Simulation summary

We ran r²SCAN+rVV10 on a freestanding (101)-oriented HfO₂ thin film 8 cation layers thick, cut from the ferroelectric orthorhombic Pca2_1 phase (polar axis: c, adsorbed NH₃: 3 per face, cell area: 36 Å²) (remark: the same calculation in HSE06 missed its lab check; it may have no barrier to the lower form; some molecules are loosely bound and turn easily; sensitive to the arrangement of H; only metastable; the k-mesh can miss a band edge) and found that its bulk-referenced ionization potential of the positively polarized surface is 4.19 eV and its IP (bulk VBM, P⁻ surface) is 6.69 eV.
When a substrate-free Hf₀.₅Zr₀.₅O₂ film 8 cation layers thick, cut parallel to the (-101) plane of the monoclinic P21/c crystal (ordering: alternating Hf/Zr planes, surface substitution: O → 2 F, substitutions per face per cell: 1, cell area: 35 Å²) is calculated with r²SCAN+rVV10 (remark: the same calculation in HSE06 missed its lab check; the k-mesh can miss a band edge), the bulk-referenced ionization potential (average of the two surfaces) is 8.66 eV.
When an isolated slab with 12 metal-atom layers built from bulk P42/nmc ZrO₂ in the (110) orientation (indices defined for lattice constants 3.6, 3.6, 5.2 Å, nothing adsorbed) is calculated with r²SCAN+rVV10 (remark: not checked against measurements; it may have no barrier to the lower form; only metastable; the k-mesh can miss a band edge), the ionization energy averaged over both surfaces is 7.46 eV, the E_vac − E_CBM averaged over both faces is 3.56 eV and the theoretical band-gap energy (counting any surface states) is 3.90 eV.